Calculations on an In atom (neighbours O at 2.05, 2.10, 2.10, 2.15 and 2.17 Å; nearest metal Ga at 3.00 Å) in amorphous In-Ga-Zn oxide (In:Ga:Zn = 5:1:3) (defect-free, quenched sample 3) with HSE06 ΔSCF on r2SCAN geometries (remark: not checked against measurements; a learned potential made the glass) yield a core-level In 3d binding-energy shift (relative to its element's mean in the defect-free film) of -0.15 eV.
Calculations on an In atom (neighbours O at 2.11, 2.15, 2.17, 2.21 and 2.25 Å; H at 1.93 Å; nearest metal In at 3.23 Å; 1.93 Å from the defect) at an O vacancy holding two H (charge +2; as one H on metal and a hydroxyl; the missing O was bonded to 4 In; nearest metals In at 1.9 Å, In at 2.2 Å, In at 2.3 Å, In at 2.5 Å and In at 3.7 Å) in amorphous form of In2O3 with r2SCAN ΔSCF (remark: not checked against measurements; a learned potential made the glass; without the cell's charged background, about 0.2 eV higher per unit of positive charge) yield a core-level In 3d binding-energy shift (relative to its element's mean in the defect-free film) of 0.06 eV.
With LAK ΔSCF on r2SCAN geometries, we obtain for an In atom (neighbours O at 2.06, 2.26, 2.30, 2.37 and 2.40 Å; H at 1.73 Å; nearest metal Ga at 2.94 Å; 1.73 Å from the defect) at an O vacancy holding one H (charge +1; as H on metal; the missing O was bonded to 4 In; nearest metals In at 2.1 Å, In at 2.2 Å, In at 2.3 Å, In at 3.0 Å and Ga at 3.3 Å) in amorphous In-Ga oxide (In:Ga = 3:1) (remark: not checked against measurements; a learned potential made the glass; without the cell's charged background, about 0.2 eV higher per unit of positive charge) a core-level In 3d binding-energy shift (relative to its element's mean in the defect-free film) of 0.42 eV.
Calculations on an In atom (neighbours O at 2.11, 2.13, 2.15, 2.22 and 2.27 Å; H at 1.82 Å; nearest metal Zn at 3.17 Å; 1.82 Å from the defect) at interstitial H (charge -1; as H on metal; nearest metals In at 1.8 Å, In at 2.1 Å, Zn at 2.2 Å, Zn at 2.8 Å and Ga at 3.0 Å) in amorphous oxide with a metal composition of In:Ga:Zn = 4:1:1 with LAK ΔSCF on r2SCAN geometries (remark: not checked against measurements; a learned potential made the glass; the structure isn't a minimum in HSE06; usually not the lowest form at this charge; without the cell's charged background, about 0.2 eV higher per unit of positive charge) yield a core-level In 3d binding-energy shift (relative to its element's mean in the defect-free film) of -0.42 eV.
Calculations on an In atom (neighbours O at 2.03, 2.07, 2.09, 2.23 and 2.27 Å; nearest metal Zn at 3.08 Å) in amorphous oxide with a metal composition of In:Ga:Zn = 3:2:1 (defect-free, quenched sample 2) with r2SCAN ΔSCF (remark: not checked against measurements; a learned potential made the glass) yield a core-level In 3d binding-energy shift (relative to its element's mean in the defect-free film) of -0.11 eV.
Calculations on an In atom (neighbours O at 2.12, 2.15, 2.16 and 2.25 Å; H at 1.86 Å; nearest metal Zn at 2.97 Å; 1.86 Å from the defect) at an O vacancy holding one H (charge +1; as H on metal; the missing O was bonded to 2 In and 1 Zn; nearest metals In at 2.0 Å, In at 2.1 Å, Zn at 2.2 Å, Zn at 3.1 Å and Ga at 3.2 Å) in a-InGaZnO4 (low density, 5.24 g/cc) with LAK ΔSCF on r2SCAN geometries (remark: not checked against measurements; a learned potential made the glass; without the cell's charged background, about 0.2 eV higher per unit of positive charge) yield a core-level In 3d binding-energy shift (relative to its element's mean in the defect-free film) of 0.46 eV.
With r2SCAN ΔSCF, we obtain for an In atom (with a share of the trapped electrons; neighbours O at 2.12, 2.16 and 2.32 Å; nearest metal In at 2.82 Å; 2.87 Å from the defect) at interstitial H (charge -1; as a hydroxyl; nearest metals In at 2.4 Å, In at 2.6 Å, In at 2.6 Å, In at 2.9 Å and In at 3.0 Å) in amorphous indium zinc oxide with an atomic In:Zn ratio of 5:1 (remark: not checked against measurements; a learned potential made the glass; it may ionize in a larger cell; metals trap two of the electrons, and in HSE06 such forms are almost never as stable as charge +1; includes a lasting rearrangement of the glass; without the cell's charged background, about 0.2 eV higher per unit of positive charge) a core-level In 3d binding-energy shift (relative to its element's mean in the defect-free film) of -0.14 eV.
With r2SCAN ΔSCF, we obtain for an In atom (with a share of the trapped electrons; neighbours O at 2.16, 2.23, 2.32 and 2.35 Å; nearest metal Ga at 2.79 Å; 4.42 Å from the defect) at interstitial H (charge -1; as a hydroxyl; nearest metals Zn at 2.5 Å, Zn at 2.5 Å, Zn at 2.5 Å, Ga at 3.2 Å and Ga at 3.2 Å) in amorphous oxide with a metal composition of In:Ga:Zn = 1:2:1 (remark: not checked against measurements; a learned potential made the glass; metals trap two of the electrons, and in HSE06 such forms are almost never as stable as charge +1; includes a lasting rearrangement of the glass; without the cell's charged background, about 0.2 eV higher per unit of positive charge) a core-level In 3d binding-energy shift (relative to its element's mean in the defect-free film) of -0.35 eV.
Calculations on an In atom (with a share of the trapped electrons; neighbours O at 2.11, 2.11, 2.35 and 2.43 Å; nearest metal Ga at 2.74 Å; 2.82 Å from the defect) at interstitial H (charge -1; as a hydroxyl; nearest metals In at 2.5 Å, In at 2.7 Å, Zn at 2.7 Å, In at 2.8 Å and Ga at 3.0 Å) in amorphous In-Ga-Zn oxide (In:Ga:Zn = 2:1:1) with r2SCAN ΔSCF (remark: not checked against measurements; a learned potential made the glass; metals trap two of the electrons, and in HSE06 such forms are almost never as stable as charge +1; includes a lasting rearrangement of the glass; without the cell's charged background, about 0.2 eV higher per unit of positive charge) yield a core-level In 3d binding-energy shift (relative to its element's mean in the defect-free film) of 0.03 eV.
With HSE06 ΔSCF on r2SCAN geometries, we obtain for an In atom (with a share of the trapped electrons; neighbours O at 2.16, 2.18, 2.23 and 2.32 Å; nearest metal In at 2.94 Å; 2.05 Å from the defect) at an O vacancy (charge 0; the missing O was bonded to 4 In; nearest metals In at 1.7 Å, In at 2.1 Å, In at 2.5 Å, In at 2.6 Å and Ga at 3.8 Å) in amorphous indium gallium oxide with an atomic In:Ga ratio of 1:1 (remark: not checked against measurements; a learned potential made the glass; includes a lasting rearrangement of the glass) a core-level In 3d binding-energy shift (relative to its element's mean in the defect-free film) of -0.48 eV.
Calculations on a metal with a share of the trapped electrons at an O vacancy (charge 0) in amorphous In-Ga oxide (In:Ga = 2:1) with r2SCAN ΔSCF (remark: not checked against measurements; a learned potential made the glass; some sites may ionize in a larger cell; some sites include a lasting rearrangement of the glass) yield a core-level In 3d binding-energy shift (relative to its element's mean in the defect-free film, mean over 10 sites where that is In) of -0.39 eV, a core-level In 3d binding-energy shift (relative to its element's mean in the defect-free film, lowest of 10 sites where that is In) of -0.75 eV, a core-level In 3d binding-energy shift (relative to its element's mean in the defect-free film, highest of 10 sites where that is In) of 0.03 eV, a scatter (1σ) of the core-level In 3d binding-energy shift (over 10 sites where that is In) of 0.26 eV, a core-level In 3d binding-energy shift (relative to its element's mean in the defect-free film, mean over the 5 sites where it's bonded to 4 O) of -0.45 eV and a core-level In 3d binding-energy shift (relative to its element's mean in the defect-free film, mean over the 4 sites where it's bonded to 5 O) of -0.38 eV.
Calculations on an In atom (bonded to 4 As at 2.62 Å; 8.1 Å into the In0.5Ga0.5As from the interface) in a stack of epitaxial In0.5Al0.5As on In0.5Ga0.5As(001) with no misfit strain relaxation with HSE06 ΔSCF (remark: atoms' shifts narrowly missed their lab check; one small model of the interface; the alloy is an ordered stand-in) yield a core-level In 3d binding-energy shift (relative to the mean line inside the In0.5Ga0.5As) of 0.00 eV.
With LAK ΔSCF on r2SCAN geometries, we obtain for the nearest metal to an H on metal at an O vacancy holding one H (charge +1) in amorphous oxide with a metal composition of In:Ga:Zn = 3:1:2 (remark: not checked against measurements; a learned potential made the glass; without the cell's charged background, about 0.2 eV higher per unit of positive charge; some sites aren't minima in HSE06; some sites include a lasting rearrangement of the glass) a core-level In 3d binding-energy shift (relative to its element's mean in the defect-free film, mean over 9 sites where that is In) of 0.15 eV, a core-level In 3d binding-energy shift (relative to its element's mean in the defect-free film, lowest of 9 sites where that is In) of -0.15 eV, a core-level In 3d binding-energy shift (relative to its element's mean in the defect-free film, highest of 9 sites where that is In) of 0.46 eV, a core-level In 3d binding-energy shift (relative to its element's mean in the defect-free film, mean over the 6 sites where it's bonded to 4 O and 1 H) of 0.14 eV and a core-level In 3d binding-energy shift (relative to its element's mean in the defect-free film, mean over the 3 sites where it's bonded to 5 O and 1 H) of 0.15 eV.
With HSE06 ΔSCF on r2SCAN geometries, we obtain for an In atom (with a share of the trapped electrons; neighbours O at 2.11, 2.14, 2.22 and 2.28 Å; nearest metal In at 3.09 Å; 3.44 Å from the defect) at interstitial H (charge -1; as a hydroxyl; nearest metals In at 2.5 Å, In at 2.6 Å, Zn at 2.6 Å, Zn at 2.7 Å and In at 2.9 Å) in amorphous In-Ga-Zn oxide (In:Ga:Zn = 5:1:6) (remark: not checked against measurements; a learned potential made the glass; it may ionize in a larger cell; metals trap two of the electrons, and in HSE06 such forms are almost never as stable as charge +1; includes a lasting rearrangement of the glass; without the cell's charged background, about 0.2 eV higher per unit of positive charge) a core-level In 3d binding-energy shift (relative to its element's mean in the defect-free film) of -0.22 eV.
Calculations on a vacancy of P next to interstitial H in zinc-blende InP (F-43m) (charge +2, atom: In with 3 P at 2.50 to 2.51 Å, 3.0 Å from the defect) with HSE06 ΔSCF on r2SCAN geometries (remark: such values missed their lab check, which had only other elements; one k-point can split like atoms by about 0.3 eV) yield a core-level In 3d binding-energy shift (relative to the perfect crystal) of 1.12 eV.
Calculations on an In atom (bonded to 5 O at 2.08 to 2.25 Å; 2.5 Å from the defect's centre; 0.7 Å into the bixbyite In2O3 from the interface) at an O vacancy with added 2 F (charge 0; 0.8 Å into the amorphous Al2O3 from the interface) in a stack of In2O3(001) (bixbyite, Ia-3) with an amorphous Al2O3 overlayer with HSE06 ΔSCF (remark: atoms' shifts narrowly missed their lab check; one small model of the interface; includes a wider rearrangement of the stack) yield a core-level In 3d binding-energy shift (relative to the same atom without the defect) of 0.39 eV.
Calculations on an In atom (with a share of the trapped electrons; neighbours O at 2.13, 2.23, 2.26, 2.26 and 2.31 Å; nearest metal In at 2.75 Å; 2.09 Å from the defect) at an O vacancy holding one H (charge -1; as H on metal; the missing O was bonded to 3 In; nearest metals In at 1.4 Å, In at 2.1 Å, In at 2.3 Å, Zn at 2.9 Å and Zn at 3.3 Å) in amorphous In-Ga-Zn oxide (In:Ga:Zn = 4:2:3) with LAK ΔSCF on r2SCAN geometries (remark: not checked against measurements; a learned potential made the glass; it may ionize in a larger cell; metals trap two of the electrons, and in HSE06 such forms are almost never as stable as charge +1; without the cell's charged background, about 0.2 eV higher per unit of positive charge) yield a core-level In 3d binding-energy shift (relative to its element's mean in the defect-free film) of -0.81 eV.
With HSE06 ΔSCF on r2SCAN geometries, we obtain for an In atom (with a share of the trapped electrons; neighbours O at 2.11, 2.14 and 2.15 Å; nearest metal Zn at 2.52 Å; 3.75 Å from the defect) at interstitial H (charge -1; as a hydroxyl; nearest metals Ga at 2.7 Å, Zn at 2.7 Å, In at 2.9 Å, In at 2.9 Å and In at 3.1 Å) in amorphous In-Ga-Zn oxide (In:Ga:Zn = 2:2:1) (remark: not checked against measurements; a learned potential made the glass; metals trap two of the electrons, and in HSE06 such forms are almost never as stable as charge +1; without the cell's charged background, about 0.2 eV higher per unit of positive charge) a core-level In 3d binding-energy shift (relative to its element's mean in the defect-free film) of -0.45 eV.
With HSE06 ΔSCF on r2SCAN geometries, we obtain for an In atom (with a share of the trapped electrons; neighbours O at 2.10, 2.15, 2.19 and 2.31 Å; nearest metal In at 2.80 Å; 2.64 Å from the defect) at interstitial H (charge -1; as a hydroxyl; nearest metals Ga at 2.4 Å, In at 2.6 Å, Zn at 2.9 Å, Ga at 3.1 Å and Ga at 3.3 Å) in amorphous oxide with a metal composition of In:Ga:Zn = 1:1:2 (remark: not checked against measurements; a learned potential made the glass; metals trap two of the electrons, and in HSE06 such forms are almost never as stable as charge +1; includes a lasting rearrangement of the glass; without the cell's charged background, about 0.2 eV higher per unit of positive charge) a core-level In 3d binding-energy shift (relative to its element's mean in the defect-free film) of -0.43 eV.
With r2SCAN ΔSCF, we obtain for an In atom (with a share of the trapped electrons; neighbours O at 2.18, 2.22, 2.24, 2.30 and 2.63 Å; nearest metal In at 3.15 Å; 1.86 Å from the defect) at an O vacancy (charge 0; the missing O was bonded to 2 In and 1 Zn; nearest metals In at 1.7 Å, In at 1.9 Å, Zn at 2.1 Å, In at 3.4 Å and In at 3.5 Å) in amorphous oxide with a metal composition of In:Ga:Zn = 10:1:1 (remark: not checked against measurements; a learned potential made the glass; it may ionize in a larger cell) a core-level In 3d binding-energy shift (relative to its element's mean in the defect-free film) of -0.19 eV.
With r2SCAN ΔSCF, we obtain for Ga on As's site in CuAu-I ordered InGaAs2 (P-4m2) (In and Ga in alternate (001) planes (the real alloy is mostly random), charge 0, atom: In with 3 As at 2.61 to 2.74 Å and 1 Ga at 2.75 Å, 2.7 Å from the defect) (remark: such values missed their lab check, which had only other elements; one k-point can split like atoms by about 0.3 eV) a core-level In 3d binding-energy shift (relative to the perfect crystal) of -0.11 eV, an initial-state part of the In 3d shift (relative to the perfect crystal) of 0.13 eV and a final-state (screening) part of the In 3d shift (relative to the perfect crystal) of -0.24 eV.
With HSE06 ΔSCF on r2SCAN geometries, we obtain for an In atom (with a share of the trapped electrons; neighbours O at 2.18, 2.22, 2.28 and 2.28 Å; nearest metal Zn at 2.94 Å; 2.71 Å from the defect) at interstitial H (charge -1; as a hydroxyl; nearest metals Zn at 2.4 Å, Zn at 2.4 Å, Zn at 2.6 Å, Zn at 2.7 Å and In at 2.7 Å) in amorphous oxide with a metal composition of In:Ga:Zn = 1:3:6 (remark: not checked against measurements; a learned potential made the glass; it may ionize in a larger cell; metals trap two of the electrons, and in HSE06 such forms are almost never as stable as charge +1; without the cell's charged background, about 0.2 eV higher per unit of positive charge) a core-level In 3d binding-energy shift (relative to its element's mean in the defect-free film) of -0.96 eV.